Task: estimate the TASK result for vacant N site near the boundary between non-crystalline Al₂O₃ and non-crystalline Si₃N₄ (4.1 Å into the amorphous Si3N4 from interface 2, at a site bonded to 2 Si) (remark: one site in one model; a metastable level in HSE06; the glass itself may hold the carrier; its rebonding leaves an atom further out short of a bond; not converged with the cell's size; the same calculation in HSE06 missed its lab check).
Answer: (+3/+2) charge transition level above the VBM of amorphous Si₃N₄ 0.09 eV

Q: What does HSE06 give for near-interfacial Na_i defect in a SiO₂/Si₃N₄ stack (4.4 Å into the amorphous Si3N4 from interface 2, bonded to 4 N at charge +1, bonded to 4 N at charge -1) (remark: one site in one model; a metastable level; this method missed its lab check)?
A: The (+1/0) charge transition level above the VBM of amorphous Si₃N₄ is 2.86 eV, the EC − Et (+1/0, a-Si₃N₄) is 1.58 eV, the (+1/0) charge transition level above the VBM of amorphous SiO₂ is 5.20 eV, the EC − Et (+1/0, a-SiO₂) is 2.27 eV, the (0/-1) charge transition level above the VBM of amorphous Si₃N₄ is 1.63 eV and the EC − Et (0/-1, a-Si₃N₄) is 2.82 eV.